Calculated properties

Calculations on Ca2SeS (P4/mmm) with LDA yield a longitudinal sound velocity vl (polycrystalline) of 5.816 km/s, a transverse wave speed cT in a polycrystalline solid of 3.452 km/s and a θD from the mean sound velocity of 400.6 K. With MACE-MPA-0 (machine-learned potential), we obtain for SrCd (#221) a longitudinal sound velocity vl (polycrystalline) of 3.037 km/s, a transverse wave speed cT in a polycrystalline solid of 1.812 km/s and a θD from the mean sound velocity of 184.4 K. As measured, AgI (F-43m) has a longitudinal speed of sound of 2.28 km/s (B3, polycrystal), a transverse speed of sound of 0.86 km/s (B3, polycrystal) and a Debye temperature of 134 K (zincblende). Calculations on AgI (F-43m) with GFN1-xTB (tight binding) yield a longitudinal sound velocity vl (polycrystalline) of 3.167 km/s, a transverse wave speed cT in a polycrystalline solid of 1.315 km/s and a θD from the mean sound velocity of 134.2 K. Calculations on Rh₃Pt (#221) with PBEsol yield a longitudinal sound velocity vl (polycrystalline) of 5.775 km/s, a transverse wave speed cT in a polycrystalline solid of 3.209 km/s and a θD from the mean sound velocity of 443.1 K. Calculations on LuTiN₂ (#123) with PBEsol yield a longitudinal sound velocity vl (polycrystalline) of 7.034 km/s, a transverse wave speed cT in a polycrystalline solid of 4.328 km/s and a θD from the mean sound velocity of 636.6 K. Calculations on half-Heusler YNiBi with PBEsol yield a longitudinal sound velocity vl (polycrystalline) of 4.255 km/s, a transverse wave speed cT in a polycrystalline solid of 2.468 km/s and a θD from the mean sound velocity of 292.1 K. Calculations on CsCl-type TiRu with PET-MAD-S 1.6 (machine-learned potential) yield a longitudinal sound velocity vl (polycrystalline) of 5.977 km/s, a transverse wave speed cT in a polycrystalline solid of 3.475 km/s and a θD from the mean sound velocity of 470.6 K. Experimentally, RbCl (Fm-3m) has a longitudinal speed of sound of 3.08 km/s (298 K), a transverse speed of sound of 1.653 km/s (rock salt, 300 K, Hill average of single-crystal elastic constants, ultrasonic pulse) and a Debye temperature of 168.8 K. With PBEsol, we obtain for rock-salt rubidium chloride (#225) a longitudinal sound velocity vl (polycrystalline) of 3.119 km/s, a transverse wave speed cT in a polycrystalline solid of 1.712 km/s and a θD from the mean sound velocity of 173.7 K.